DFT results

ordered Sc3Sn0.5Ge0.5S2 (space group No. 12), -2% uniaxial strain along [010] by DFT (r2SCAN) => calculated E_gap 0.00 eV